Calculated properties

We ran MACE-MPA-0 (machine-learned potential) on the (001) surface of LiScSi2O6 (space group C2/c) (5.0 Å film) and found that its surface formation energy is 1.34 J m⁻².
When BaIrPtS6 (space group P312) is calculated with optB86b-vdW (remark: doubtful: it includes the strain energy of another functional's geometry), the E_form is -0.62 eV per atom.
We ran rVV10 on a neutral Mo vacancy (site 1 of 3) in W2Mo3S6Se4 (space group Cm) (30-atom cell, from the pure elements) and found that its energy of formation is 5.54 eV.
When K_Ca in CaAl2O4 (monocalcium aluminate) (space group P21/m) (1 in 4) is calculated with HSE06 (remark: doubtful: the k-mesh, or the interpolation on it, may be too coarse), the computed largest eigenvalue gap in the neighborhood of the Fermi level is 6.427 eV.